Relaxed structures from a DFT study of Si on Ga's site at the Ga core of the Lomer edge dislocation in GaP (F-43m)

They can include metastable forms and reference structures, such as a clean host or a free molecule. Learned potentials proposed many of the starting structures, and made any amorphous part.

The defect in the dipole's cell (Ga279P280Si, net moment 1 μB), relaxed in r2SCAN:
560
Lattice="19.1433 -19.3605 -1.9294 19.1434 19.3605 1.9258 0 0 15.4207" pbc="T T T"
Ga 19.165 -17.297 -0.002
P 17.371 -15.853 -0.002
P 21.184 -15.919 -0.003
Ga 19.664 -11.767 -0.002
Ga 23.496 -11.809 -0.002
Ga 15.911 -11.671 -0.003
Ga 12.147 -11.514 -0.001
P 25.492 -10.465 -0.003
P 21.599 -10.386 -0.002
P 10.207 -10.259 -0.002
P 14.076 -10.261 -0.003
P 17.823 -10.336 -0.002
Ga 8.281 -6.406 0.021
Ga 12.134 -6.406 0.02
Ga 15.889 -6.317 -0.003
Ga 19.603 -6.221 -0.001
Ga 23.461 -6.208 -0.002
Ga 27.386 -6.138 -0.003
Ga 31.316 -6.139 -0.003
P 6.447 -5.025 -0.007
P 13.969 -5.026 -0.008
P 17.663 -4.838 -0.002
P 21.476 -4.826 -0.002
P 25.363 -4.773 -0.002
P 33.338 -4.773 -0.003
P 29.351 -4.68 -0.003
Ga 9 -1.188 -0.02
Ga 11.415 -1.189 -0.02
Ga 5.316 -0.789 -0.005
Ga 15.099 -0.789 -0.006
Ga 1.461 -0.711 -0.001
Ga 18.953 -0.711 -0.003
Ga 22.84 -0.667 -0.002
Ga 35.861 -0.666 -0.004
Ga 26.779 -0.581 -0.003
Ga 31.922 -0.581 -0.003
P 10.207 -5.119 0.064
P 18.784 -18.644 1.925
Ga 21.397 -14.552 1.925
Ga 17.591 -14.498 1.926
P 23.408 -13.206 1.925
P 19.549 -13.131 1.926
P 15.835 -12.991 1.926
Ga 10.207 -8.978 1.927
Ga 14.079 -8.976 1.926
Ga 17.833 -8.999 1.926
Ga 21.608 -8.997 1.926
Ga 25.488 -9.032 1.925
P 8.272 -7.715 1.927
P 12.143 -7.715 1.926
P 15.952 -7.627 1.926
P 19.696 -7.59 1.926
P 23.537 -7.613 1.925
P 27.415 -7.576 1.925
Si 10.209 -3.861 1.928
Ga 6.567 -3.743 1.927
Ga 13.848 -3.743 1.926
Ga 17.46 -3.483 1.926
Ga 21.29 -3.45 1.925
Ga 25.234 -3.372 1.925
Ga 33.467 -3.371 1.924
Ga 29.35 -3.241 1.925
P 8.492 -2.481 1.926
P 11.924 -2.481 1.926
P 4.941 -2.127 1.927
P 15.474 -2.127 1.926
P 19.277 -2.062 1.926
P 23.147 -2.032 1.926
P 35.554 -2.032 1.924
P 27.158 -1.927 1.925
P 31.543 -1.927 1.925
Ga 7.865 1.84 1.927
Ga 12.55 1.84 1.927
Ga 3.884 2.016 1.928
Ga 16.531 2.016 1.926
Ga 20.393 2.063 1.926
Ga 24.163 2.124 1.925
Ga 34.537 2.124 1.924
Ga 27.699 2.565 1.925
Ga 31.001 2.564 1.924
P 10.207 2.984 1.927
P 5.992 3.328 1.927
P 14.423 3.328 1.926
P 18.374 3.442 1.926
P 22.186 3.508 1.925
P 25.757 3.77 1.925
P 32.943 3.769 1.924
P 29.35 4.114 1.924
Ga 8.27 7.413 1.927
Ga 12.145 7.413 1.927
Ga 16.062 7.551 1.926
Ga 19.894 7.594 1.925
Ga 23.646 7.691 1.924
Ga 27.41 7.846 1.925
P 10.207 8.875 1.927
P 14.066 8.896 1.927
P 17.958 8.975 1.926
P 21.735 9.026 1.925
P 25.482 9.1 1.924
Ga 23.67 13.045 1.924
Ga 19.955 13.14 1.926
Ga 16.097 13.153 1.927
P 18.082 14.535 1.926
P 21.895 14.523 1.926
Ga 8.281 -6.407 3.833
Ga 12.135 -6.407 3.833
P 10.208 -5.12 3.791
P 7.426 0.504 3.844
P 12.989 0.505 3.844
Ga 19.165 -17.298 3.853
P 17.371 -15.853 3.854
P 21.184 -15.92 3.852
Ga 19.664 -11.767 3.854
Ga 23.496 -11.81 3.853
Ga 15.911 -11.671 3.855
Ga 12.147 -11.515 3.854
P 25.492 -10.465 3.852
P 21.599 -10.386 3.853
P 10.207 -10.26 3.855
P 14.076 -10.261 3.855
P 17.823 -10.336 3.854
Ga 15.888 -6.316 3.855
Ga 19.603 -6.221 3.853
Ga 23.461 -6.208 3.853
Ga 27.386 -6.139 3.853
Ga 31.316 -6.139 3.852
P 6.447 -5.025 3.861
P 13.968 -5.025 3.86
P 17.663 -4.838 3.854
P 21.476 -4.826 3.853
P 25.363 -4.773 3.853
P 33.338 -4.773 3.852
P 29.351 -4.68 3.853
Ga 9 -1.188 3.873
Ga 11.415 -1.188 3.871
Ga 5.316 -0.788 3.859
Ga 15.098 -0.788 3.858
Ga 1.462 -0.711 3.856
Ga 18.953 -0.711 3.854
Ga 22.84 -0.667 3.853
Ga 35.861 -0.666 3.852
Ga 26.779 -0.581 3.852
Ga 31.922 -0.581 3.852
P 3.517 0.668 3.854
P 16.897 0.668 3.852
P 20.774 0.717 3.853
P 24.653 0.799 3.853
P 34.048 0.798 3.852
P 28.231 1.289 3.853
P 30.469 1.288 3.852
Ga 10.207 4.453 3.856
Ga 6.154 4.713 3.855
Ga 14.261 4.713 3.854
Ga 18.161 4.808 3.854
Ga 21.967 4.863 3.853
Ga 25.657 5.088 3.853
Ga 33.044 5.087 3.852
Ga 29.35 5.356 3.852
P 8.249 5.965 3.855
P 12.166 5.965 3.854
P 16.15 6.154 3.854
P 20.008 6.23 3.853
P 23.721 6.37 3.853
P 27.418 6.567 3.853
P 31.283 6.567 3.852
Ga 10.207 10.322 3.855
Ga 14.07 10.328 3.854
Ga 17.95 10.364 3.854
Ga 21.725 10.363 3.853
Ga 25.479 10.385 3.853
P 16.021 11.748 3.854
P 23.606 11.734 3.853
P 12.143 11.784 3.854
P 19.862 11.771 3.854
Ga 18.269 15.911 3.854
Ga 22.098 15.877 3.853
P 20.281 17.298 3.853
P 18.782 -18.643 5.781
Ga 21.397 -14.553 5.78
Ga 17.591 -14.498 5.782
P 23.409 -13.208 5.779
P 19.549 -13.132 5.781
P 15.835 -12.992 5.782
Ga 10.207 -8.966 5.778
Ga 14.063 -8.956 5.773
Ga 17.83 -8.997 5.781
Ga 21.607 -8.997 5.781
Ga 25.487 -9.033 5.78
P 8.286 -7.684 5.769
P 12.128 -7.685 5.769
P 15.949 -7.625 5.783
P 19.694 -7.59 5.781
P 23.537 -7.613 5.78
P 27.415 -7.576 5.78
Ga 10.208 -3.86 5.782
Ga 6.562 -3.714 5.789
Ga 13.853 -3.714 5.788
Ga 17.478 -3.482 5.783
Ga 21.298 -3.45 5.781
Ga 25.237 -3.371 5.781
Ga 33.464 -3.371 5.78
Ga 29.35 -3.24 5.78
P 8.442 -2.43 5.786
P 11.973 -2.43 5.785
P 4.909 -2.126 5.785
P 15.505 -2.126 5.783
P 19.292 -2.061 5.781
P 23.153 -2.031 5.781
P 35.548 -2.031 5.779
P 27.16 -1.927 5.78
P 31.541 -1.927 5.78
Ga 7.866 1.826 5.782
Ga 12.549 1.826 5.782
Ga 3.884 2.014 5.783
Ga 16.53 2.014 5.781
Ga 20.393 2.063 5.781
Ga 24.163 2.124 5.781
Ga 34.537 2.124 5.78
Ga 27.699 2.565 5.781
Ga 31.001 2.564 5.779
P 10.207 2.979 5.781
P 5.995 3.322 5.778
P 14.419 3.322 5.778
P 18.374 3.441 5.781
P 22.186 3.508 5.781
P 25.757 3.77 5.781
P 32.943 3.769 5.78
P 29.35 4.114 5.781
Ga 8.27 7.412 5.783
Ga 12.145 7.413 5.782
Ga 16.062 7.551 5.782
Ga 19.894 7.594 5.781
Ga 23.646 7.691 5.782
Ga 27.41 7.846 5.78
P 10.207 8.875 5.782
P 14.066 8.895 5.782
P 17.958 8.975 5.781
P 21.735 9.026 5.781
P 25.482 9.1 5.782
Ga 23.67 13.045 5.782
Ga 19.954 13.14 5.781
Ga 16.097 13.153 5.782
P 18.082 14.535 5.781
P 21.895 14.523 5.781
Ga 19.163 -17.296 7.709
P 17.369 -15.852 7.71
P 21.182 -15.918 7.708
Ga 19.663 -11.767 7.709
Ga 23.497 -11.812 7.708
Ga 15.905 -11.663 7.706
Ga 12.145 -11.508 7.708
P 25.492 -10.466 7.708
P 21.6 -10.388 7.708
P 10.207 -10.25 7.708
P 17.822 -10.335 7.709
P 14.07 -10.249 7.704
Ga 8.291 -6.41 7.709
Ga 12.124 -6.41 7.709
Ga 15.881 -6.309 7.71
Ga 19.603 -6.221 7.709
Ga 23.462 -6.208 7.708
Ga 27.386 -6.139 7.708
Ga 31.315 -6.139 7.707
P 10.207 -5.16 7.698
P 6.454 -5.024 7.712
P 13.961 -5.024 7.711
P 17.665 -4.839 7.709
P 21.477 -4.827 7.708
P 25.364 -4.774 7.708
P 33.337 -4.773 7.707
P 29.351 -4.68 7.707
Ga 8.997 -1.185 7.715
Ga 11.418 -1.186 7.715
Ga 5.317 -0.787 7.712
Ga 15.098 -0.787 7.711
Ga 1.459 -0.71 7.711
Ga 18.956 -0.71 7.709
Ga 22.842 -0.667 7.709
Ga 35.86 -0.666 7.707
Ga 26.78 -0.581 7.708
Ga 31.921 -0.581 7.708
P 7.424 0.513 7.71
P 12.991 0.512 7.71
P 3.515 0.668 7.711
P 16.899 0.669 7.709
P 20.777 0.718 7.709
P 24.655 0.799 7.709
P 34.047 0.799 7.708
P 28.231 1.29 7.709
P 30.468 1.289 7.707
Ga 10.207 4.45 7.71
Ga 6.155 4.709 7.708
Ga 14.26 4.709 7.707
Ga 18.161 4.808 7.709
Ga 21.967 4.862 7.709
Ga 25.657 5.089 7.708
Ga 33.043 5.088 7.708
Ga 29.35 5.358 7.708
P 8.249 5.963 7.709
P 12.166 5.963 7.709
P 16.149 6.152 7.708
P 20.008 6.23 7.708
P 23.722 6.37 7.709
P 27.419 6.569 7.709
P 31.282 6.569 7.709
Ga 10.207 10.321 7.71
Ga 14.071 10.328 7.71
Ga 17.951 10.364 7.709
Ga 21.728 10.364 7.709
Ga 25.495 10.405 7.7
P 16.021 11.747 7.709
P 23.608 11.736 7.71
P 12.143 11.784 7.709
P 19.863 11.771 7.709
Ga 18.26 15.911 7.709
Ga 22.08 15.879 7.71
P 20.266 17.299 7.709
P 18.782 -18.643 9.636
Ga 21.396 -14.553 9.636
Ga 17.587 -14.494 9.636
P 23.408 -13.208 9.637
P 19.548 -13.131 9.636
P 15.832 -12.984 9.637
Ga 10.207 -8.963 9.637
Ga 14.069 -8.964 9.637
Ga 17.83 -8.996 9.636
Ga 21.608 -8.997 9.636
Ga 25.488 -9.033 9.635
P 8.275 -7.699 9.637
P 12.14 -7.699 9.637
P 15.95 -7.624 9.636
P 19.696 -7.59 9.636
P 23.537 -7.614 9.635
P 27.416 -7.576 9.635
Ga 10.207 -3.878 9.638
Ga 6.568 -3.712 9.637
Ga 13.846 -3.713 9.637
Ga 17.476 -3.481 9.636
Ga 21.298 -3.45 9.636
Ga 25.237 -3.372 9.636
Ga 33.464 -3.372 9.635
Ga 29.35 -3.24 9.635
P 8.449 -2.432 9.637
P 11.966 -2.432 9.636
P 4.911 -2.127 9.638
P 15.503 -2.127 9.636
P 19.292 -2.062 9.636
P 23.153 -2.032 9.636
P 35.548 -2.031 9.634
P 27.16 -1.927 9.635
P 31.541 -1.927 9.635
Ga 7.861 1.834 9.638
Ga 12.554 1.834 9.637
Ga 3.883 2.015 9.638
Ga 16.532 2.016 9.636
Ga 20.395 2.064 9.637
Ga 24.165 2.125 9.636
Ga 34.536 2.125 9.635
Ga 27.699 2.566 9.637
Ga 31.001 2.565 9.635
P 10.207 2.98 9.637
P 5.991 3.327 9.637
P 14.424 3.327 9.637
P 18.376 3.442 9.637
P 22.188 3.509 9.637
P 25.757 3.772 9.637
P 32.942 3.771 9.636
P 29.35 4.115 9.636
Ga 8.27 7.411 9.637
Ga 12.145 7.411 9.637
Ga 16.061 7.548 9.637
Ga 19.895 7.594 9.636
Ga 23.652 7.698 9.633
Ga 27.412 7.853 9.634
P 10.207 8.874 9.637
P 14.066 8.894 9.637
P 17.958 8.973 9.636
P 21.736 9.027 9.636
P 25.487 9.111 9.63
Ga 19.954 13.14 9.636
Ga 23.677 13.052 9.637
Ga 16.096 13.153 9.637
P 18.081 14.534 9.637
P 21.893 14.521 9.637
Ga 19.164 -17.297 11.563
P 17.37 -15.852 11.563
P 21.184 -15.919 11.564
Ga 19.662 -11.766 11.564
Ga 23.495 -11.809 11.563
Ga 15.905 -11.663 11.567
Ga 12.145 -11.507 11.566
P 25.492 -10.465 11.563
P 21.599 -10.386 11.564
P 17.821 -10.334 11.564
P 10.207 -10.25 11.566
P 14.07 -10.249 11.57
Ga 8.291 -6.41 11.565
Ga 12.123 -6.41 11.565
Ga 15.881 -6.309 11.563
Ga 19.604 -6.221 11.563
Ga 23.462 -6.208 11.563
Ga 27.386 -6.139 11.563
Ga 31.315 -6.139 11.562
P 10.207 -5.159 11.578
P 6.454 -5.024 11.563
P 13.961 -5.025 11.562
P 17.665 -4.84 11.563
P 21.477 -4.827 11.563
P 25.364 -4.774 11.563
P 33.337 -4.774 11.562
P 29.351 -4.68 11.563
Ga 8.997 -1.185 11.558
Ga 11.418 -1.185 11.557
Ga 5.316 -0.787 11.563
Ga 15.098 -0.787 11.562
Ga 1.459 -0.71 11.565
Ga 18.955 -0.711 11.563
Ga 22.842 -0.667 11.564
Ga 35.86 -0.666 11.562
Ga 26.78 -0.581 11.563
Ga 31.921 -0.581 11.563
P 7.423 0.513 11.565
P 12.991 0.513 11.564
P 3.515 0.668 11.566
P 16.899 0.669 11.564
P 20.776 0.717 11.564
P 24.655 0.799 11.563
P 34.047 0.798 11.562
P 28.231 1.29 11.564
P 30.468 1.289 11.562
Ga 10.207 4.45 11.564
Ga 6.155 4.709 11.567
Ga 14.26 4.709 11.566
Ga 18.162 4.808 11.565
Ga 21.97 4.867 11.564
Ga 25.659 5.093 11.563
Ga 33.041 5.092 11.563
Ga 29.35 5.361 11.563
P 8.249 5.963 11.566
P 12.166 5.963 11.565
P 16.15 6.152 11.566
P 20.009 6.231 11.564
P 23.725 6.377 11.564
P 27.419 6.574 11.563
P 31.282 6.574 11.563
Ga 10.207 10.321 11.564
Ga 14.07 10.328 11.564
Ga 17.95 10.364 11.564
Ga 21.728 10.366 11.563
Ga 25.489 10.396 11.563
P 16.02 11.747 11.564
P 23.608 11.737 11.563
P 12.142 11.784 11.564
P 19.862 11.771 11.564
Ga 18.26 15.911 11.564
Ga 22.082 15.88 11.564
P 20.266 17.299 11.564
P 18.783 -18.643 13.491
Ga 21.397 -14.552 13.491
Ga 17.591 -14.498 13.491
P 23.407 -13.206 13.491
P 19.549 -13.131 13.491
P 15.835 -12.992 13.49
Ga 10.207 -8.965 13.496
Ga 14.063 -8.956 13.5
Ga 17.83 -8.997 13.491
Ga 21.607 -8.996 13.491
Ga 25.487 -9.032 13.49
P 8.286 -7.684 13.505
P 12.129 -7.684 13.505
P 15.95 -7.625 13.49
P 19.694 -7.59 13.491
P 23.537 -7.613 13.491
P 27.415 -7.576 13.49
Ga 10.208 -3.86 13.496
Ga 6.562 -3.714 13.485
Ga 13.853 -3.714 13.485
Ga 17.478 -3.482 13.489
Ga 21.298 -3.45 13.49
Ga 25.237 -3.372 13.491
Ga 33.464 -3.372 13.49
Ga 29.35 -3.24 13.49
P 8.442 -2.429 13.487
P 11.973 -2.43 13.487
P 4.909 -2.127 13.491
P 15.505 -2.127 13.49
P 19.292 -2.062 13.491
P 23.153 -2.032 13.491
P 35.548 -2.031 13.489
P 27.16 -1.927 13.49
P 31.541 -1.927 13.49
Ga 7.866 1.826 13.494
Ga 12.549 1.826 13.493
Ga 3.884 2.014 13.493
Ga 16.531 2.014 13.491
Ga 20.394 2.063 13.491
Ga 24.164 2.125 13.49
Ga 34.537 2.125 13.489
Ga 27.699 2.566 13.491
Ga 31.001 2.565 13.489
P 10.207 2.979 13.494
P 5.995 3.322 13.497
P 14.42 3.321 13.496
P 18.374 3.441 13.492
P 22.187 3.509 13.49
P 25.757 3.771 13.49
P 32.943 3.77 13.489
P 29.35 4.115 13.489
Ga 8.27 7.413 13.492
Ga 12.145 7.413 13.492
Ga 16.063 7.551 13.492
Ga 19.895 7.595 13.491
Ga 23.652 7.698 13.494
Ga 27.412 7.853 13.492
P 10.207 8.875 13.492
P 14.066 8.895 13.492
P 17.959 8.975 13.492
P 21.736 9.027 13.491
P 25.487 9.112 13.497
Ga 19.954 13.14 13.491
Ga 23.677 13.052 13.49
Ga 16.096 13.153 13.492
P 18.081 14.534 13.492
P 21.893 14.521 13.491
P 7.426 0.504 15.431
P 12.989 0.504 15.431
P 3.517 0.668 15.422
P 16.897 0.668 15.42
P 20.775 0.717 15.419
P 24.653 0.799 15.418
P 34.048 0.799 15.417
P 28.231 1.29 15.418
P 30.469 1.289 15.417
Ga 10.207 4.453 15.418
Ga 6.154 4.714 15.42
Ga 14.261 4.713 15.419
Ga 18.162 4.809 15.419
Ga 21.967 4.863 15.418
Ga 25.657 5.089 15.418
Ga 33.043 5.089 15.417
Ga 29.35 5.358 15.418
P 8.248 5.965 15.42
P 12.166 5.965 15.42
P 16.15 6.154 15.42
P 20.008 6.23 15.419
P 23.722 6.37 15.418
P 27.419 6.569 15.417
P 31.282 6.569 15.417
Ga 10.207 10.322 15.42
Ga 14.071 10.328 15.42
Ga 17.951 10.365 15.419
Ga 21.728 10.364 15.418
Ga 25.495 10.405 15.427
P 16.021 11.748 15.42
P 23.609 11.736 15.417
P 12.143 11.784 15.42
P 19.864 11.771 15.419
Ga 18.26 15.911 15.419
Ga 22.08 15.879 15.417
P 20.266 17.299 15.419
